Calculated properties

Calculations on the band of the C-H stretch of CH3 bonded to N (the lower in wavenumber of 2 such; one mode per cell) at the reacting site after the step La-O-H* + Hf(NMe2)4 → La-O-Hf(NMe2)3* + HNMe2 (earlier: LaCp3 binds at O-H and loses Cp as CpH, then H2O replaces the grafted group's Cp with OH, releasing CpH (twice)) on hydroxylated α-cristobalite SiO$_{2}$(101) (single silanols, 4.9 OH/nm²) (computational cell 1.6 nm² in area) with r²SCAN+rVV10 (remark: not checked against measurements; other bonds also changed, which the equation doesn't show; the product may have lower forms) yield an infrared intensity per cell for polarization perpendicular to the surface of 0.2 km/mol. Calculations on the band of the umbrella of GeH3 bonded to Si (2 modes per cell) at the reacting site after the step Ge2H6(g) → GeH3* + GeH3* (at two neighbouring top atoms (bare Si and bare Si)) on otherwise hydrogen-covered silicon (111) face (computational cell 1.2 nm² in area) with DFT (PBEsol) (remark: not checked against measurements; the product may have lower forms) yield an infrared intensity per cell for polarization perpendicular to the surface of 110 km/mol. Calculations on the band of the antisymmetric N-H stretch of hydrogen-bonded NH2 bonded to Si (one mode per cell) at the reacting site after the step N-H* + RuCp2 → N-Ru(C5H5)* + CpH on β-Si$_{3}$N$_{4}$(0001) with surface densities of 6.0 nm⁻² for NH$_{2}$ and 6.0 nm⁻² for NH (computational cell 1.5 nm² in area) with DFT (PBEsol) (remark: not checked against measurements; the product may have lower forms) yield an infrared intensity per cell for polarization perpendicular to the surface of 36 km/mol.